Calculated properties

Calculations on TiMn₂Co₆As₆ (space group R3̄, No. 148) with DFT-PBEsol yield an average DOS within approximately ±0.4 eV of the Fermi level of 0.815 states/eV per atom, a DOS spin polarization near EF of 1.91 %, a maximum local spin moment of 2.938 Bohr magnetons and a mixing energy relative to TiCo₂As₂ and MnCo₂As₂ in the P3̄m1 structure of 11.30 meV/atom. With PBEsol+SOC, we obtain for the neutral point defect Va(H) in LiH₃N₃C₃O₃Cl (space group R3m, No. 160) (28-atom cell) a M_tot per cell of 1 Bohr magnetons, a maximum local spin moment of 0.398 Bohr magnetons and a largest magnitude of the atomic orbital moment μL of 0.010 Bohr magnetons. Calculations on a neutral Li interstitial in Ca6PtO8 (space group Fm-3m) (30-atom cell) with DFT-PBEsol yield a median energy of optical transitions of 6.602 eV. With r²SCAN+SOC, we obtain for the (110) face of HfNb₂Mo (space group P4/mmm, No. 123) (4.6 Å film) a surface energy of 2.20 J m⁻². Calculations on FePdTe₄ (space group P2/m, No. 10) with SevenNet-0 (machine-learned potential) yield an average volume per atom of 24.6 A^3/atom. Calculations on MgHgZnS₃ (space group Imm2, No. 44) with DFT (LDA) yield a computed min. direct gap of 1.011 eV. Calculations on the (100) surface of In2AlN3 (space group I-4m2) (10.1 Å film) with DFT-HSE06 yield a surface energy of 1.66 J m⁻². Calculations on the point defect N(O) (2-fold site) in BaFe₂B₂O₇ (space group R32, No. 155) (1 in 28) with PBEsol+DMFT (remark: not the ground state) yield a largest long-lived d-shell local moment in the paramagnetic state of 4.681 Bohr magnetons and a maximum instantaneous local moment of a d shell of 4.711 Bohr magnetons. Calculations on the neutral point defect Siᵢ in ordered Sn₀.₁Si₀.₉ (space group I4̄, No. 82) (30-atom cell) with TPSS (remark: doubtful) yield a M_tot per cell of 0.004 Bohr magnetons. With PET-MAD-S 1.6 (machine-learned potential), we obtain for the (110) face of MgPd₂Sb (space group Fm3̄m, No. 225) (9.1 Å film) a surface energy of 0.76 J m⁻². Calculations on Ag₄TiTe₄ (space group I4̄2m, No. 121) with sX-LDA yield a computed maximum gap around the Fermi energy of 1.726 eV and a computed ε(lowest unoccupied) − ε(highest occupied) of 1.726 eV. Calculations on YInSnBr₆ (space group P312, No. 149) with PET-OMAD-S (machine-learned potential) yield an average volume per atom of 36.1 A^3/atom.